Computed values

Calculations on monoclinic NiAg3In2 in No. 10 with SOGGA11 yield a density of states within about 0.2 eV of the Fermi level of 0.402 states/eV per atom.
Calculations on tetragonal ZrIr2Zn in No. 123 (-0.75% biaxial strain in the (110) plane) with vdW-DF3-opt1 yield a density of states within about 0.2 eV of the Fermi level of 0.223 states/eV per atom, a mean Fermi velocity of 5.778 10⁵ m/s, an energy relative to the unstrained cell of 2.387 meV/atom and a mean in-plane stress, positive in tension of -3.182 GPa.
With LDA+SOC, we obtain for tetragonal Mo4WRu3 in No. 139 a density of states within about 0.2 eV of the Fermi level of 1.399 states/eV per atom.
Calculations on L12 CrPd3 (+6.75% shear strain between [110] and [001]) with BLYP (remark: not the ground state) yield a density of states within about 0.2 eV of the Fermi level of 1.560 states/eV per atom, a mean Fermi velocity of 2.392 10⁵ m/s, a spin polarisation near the Fermi level of 50.26 %, a largest spin moment on one atom of 3.121 μB, an energy relative to the unstrained cell of 14.37 meV/atom and a shear stress of 4.301 GPa.
With WC, we obtain for SnBi3 in Pmm2 a density of states within about 0.2 eV of the Fermi level of 0.610 states/eV per atom.
Calculations on tetragonal BaMgSi in No. 129 with vdW-DF3-opt1 yield a density of states within about 0.2 eV of the Fermi level of 0.117 states/eV per atom.
With N12, we obtain for monoclinic MgIn2 in No. 15 a density of states within about 0.2 eV of the Fermi level of 0.434 states/eV per atom.
Calculations on TaB in Cmcm (+1.5% uniaxial strain along [001], other dimensions held) with r²SCAN yield a density of states within about 0.2 eV of the Fermi level of 0.198 states/eV per atom, a mean Fermi velocity of 6.676 10⁵ m/s, an energy relative to the unstrained cell of 4.410 meV/atom and a uniaxial stress, positive in tension of 8.397 GPa.
With MS1, we obtain for tetragonal TaZnGe2 in No. 123 a density of states within about 0.2 eV of the Fermi level of 0.417 states/eV per atom and a mean Fermi velocity of 8.015 10⁵ m/s.
With r2SCAN+D3(BJ), we obtain for monoclinic Mo2SeTe3 in No. 6 (-3% uniaxial strain along [100]) a density of states within about 0.2 eV of the Fermi level of 0.173 states/eV per atom, an energy relative to the unstrained cell of 9.274 meV/atom and a uniaxial stress, positive in tension of -4.026 GPa.
With rVV10, we obtain for Ti2TaGe2Si4 in C222 a density of states within about 0.2 eV of the Fermi level of 0.321 states/eV per atom.
Calculations on orthorhombic NiSbSe in No. 31 with r²SCAN yield a density of states within about 0.2 eV of the Fermi level of 0.567 states/eV per atom, a Drude plasma energy (mean over directions) of 4.172 eV and a resistivity times mean free path, ρλ (mean over directions) of 13.36 10⁻¹⁶ Ω m².
Calculations on tetragonal Ru2Al3 in No. 139 (+2% uniaxial strain along [100], other dimensions held) with r2SCAN+rVV10+SOC yield a density of states within about 0.2 eV of the Fermi level of 0.248 states/eV per atom, an energy relative to the unstrained cell of 5.634 meV/atom and a uniaxial stress, positive in tension of 6.627 GPa.
Calculations on tetragonal WIr in No. 123 with PBEsol+SOC yield a density of states within about 0.2 eV of the Fermi level of 0.478 states/eV per atom.
With LDA, we obtain for orthorhombic VPt5 in No. 65 a density of states within about 0.2 eV of the Fermi level of 1.202 states/eV per atom, a spin polarisation near the Fermi level of 14.45 % and a largest spin moment on one atom of 0.432 μB.
Calculations on tetragonal CaCoRuGe2 in No. 119 with LDA yield a density of states within about 0.2 eV of the Fermi level of 0.571 states/eV per atom.
With GGA-PBEsol, we obtain for MgCdZn2 in Cmmm a density of states within about 0.2 eV of the Fermi level of 0.345 states/eV per atom, a shear modulus (Hill average) of 16.56 GPa, a Young's modulus (Hill average) of 45.53 GPa, a Drude plasma energy (mean over directions) of 9.576 eV, a resistivity times mean free path, ρλ (mean over directions) of 7.349 10⁻¹⁶ Ω m² and a Poisson's ratio (Hill average) of 0.375.
With rVV10, we obtain for rhombohedral HfMoS4 in No. 160 a density of states within about 0.2 eV of the Fermi level of 0.231 states/eV per atom, a shear modulus (Hill average) of 25.43 GPa, a Young's modulus (Hill average) of 65.29 GPa, an elastic constant C11 of 160.8 GPa, an elastic constant C12 of 64.28 GPa and an elastic constant C13 of 11.75 GPa.
Calculations on BaLuTe2 in R-3m (on the lattice of BaLaTe2) with LDA yield a density of states within about 0.2 eV of the Fermi level of 0.490 states/eV per atom and a mean Fermi velocity of 5.336 10⁵ m/s.
With vdW-DF, we obtain for tetragonal Mg6Zn2N in No. 123 a density of states within about 0.2 eV of the Fermi level of 0.283 states/eV per atom.
Calculations on Heusler FeCo2Ge with HSE yield a density of states within about 0.2 eV of the Fermi level of 0.117 states/eV per atom, a spin polarisation near the Fermi level of 99.88 % and a largest spin moment on one atom of 3.309 μB.
With N12, we obtain for tetragonal TiVSi in No. 129 (+2% uniaxial strain along [100], other dimensions held) a density of states within about 0.2 eV of the Fermi level of 0.568 states/eV per atom, an energy relative to the unstrained cell of 3.351 meV/atom and a uniaxial stress, positive in tension of 3.989 GPa.
With HSE, we obtain for orthorhombic iron dinitride (FeN2) in No. 58 (on the lattice of RuN2) a density of states within about 0.2 eV of the Fermi level of 0.274 states/eV per atom, a spin polarisation near the Fermi level of 1.42 % and a largest spin moment on one atom of 3.594 μB.
With r2SCAN-L, we obtain for cubic LiCo2Si in No. 225 (on the lattice of MnCo2Si) a density of states within about 0.2 eV of the Fermi level of 0.529 states/eV per atom, a mean Fermi velocity of 4.177 10⁵ m/s and a largest spin moment on one atom of 0.005 μB.
With r²SCAN, we obtain for HfZr2Pt3Sn3 in Amm2 (on the lattice of HfZr2Pt3Zn3) a density of states within about 0.2 eV of the Fermi level of 0.664 states/eV per atom.
Calculations on BaCuO2 in P4/mmm with GGA-PBEsol yield a density of states within about 0.2 eV of the Fermi level of 0.209 states/eV per atom and a mean Fermi velocity of 5.989 10⁵ m/s.
Calculations on cubic RuCuP in No. 216 with LDA yield a density of states within about 0.2 eV of the Fermi level of 0.475 states/eV per atom and a mean Fermi velocity of 6.290 10⁵ m/s.
With SOGGA, we obtain for orthorhombic SrPdPt2O6 in No. 65 (+3% biaxial strain in the (100) plane) a density of states within about 0.2 eV of the Fermi level of 0.301 states/eV per atom, an energy relative to the unstrained cell of 18.02 meV/atom and a mean in-plane stress, positive in tension of 7.717 GPa.
Calculations on tetragonal Ta2CrIr in No. 123 (-3.6% biaxial strain in the (001) plane, other dimensions held) with GGA-PBEsol yield a density of states within about 0.2 eV of the Fermi level of 0.570 states/eV per atom, a mean Fermi velocity of 4.138 10⁵ m/s, an energy relative to the unstrained cell of 69.46 meV/atom and a mean in-plane stress, positive in tension of -22.64 GPa.
With LAK, we obtain for trigonal Ge4PbC3 in No. 156 (on the lattice of Ge4SnC3) (remark: doubtful) a density of states within about 0.2 eV of the Fermi level of 0.209 states/eV per atom.
Calculations on tetragonal Hf2O in No. 136 with LDA yield a density of states within about 0.2 eV of the Fermi level of 0.449 states/eV per atom.
Calculations on L12 TiPd3 in No. 221 with AM05 (remark: doubtful: the average over energy may be far from the value at the Fermi level itself, and can even change the other way) yield a density of states within about 0.2 eV of the Fermi level of 0.578 states/eV per atom.